| crystal | symmetry | system | theory | lattice constant a [Å] | lattice constant c [Å] | density [g/cm³] | mean distance to the nearest neighbour [Å] | shortest distance from Ni to its first shell of neighbours [Å] | longest distance from Ni to its first shell of neighbours [Å] |
|---|---|---|---|---|---|---|---|---|---|
| CoNiSi2Zr | I-4m2, tetragonal | -2% [001] uniaxial strain | r2SCAN meta-GGA | 3.787 | 9.398 | 6.531 | 2.373 | 2.237 | 2.237 |